Calculated properties

monoclinic HfO2 [#14], interstitial gold atom (Au_i), charge 0, spin 1/2, about C1 symmetry, nucleus: Au with 3 O at 2.17 to 2.35 Å and 4 Hf at 2.59 to 2.81 Å, part of the defect and with the most spin by PBEsol on HSE06 geometries (remark: transition-metal guests' couplings missed their lab check; this charge is never the stable one) -> ¹⁹⁷Au isotropic hyperfine coupling constant 1496 MHz, b(¹⁹⁷Au) (A_∥ = A_iso + 2b) 3.14 MHz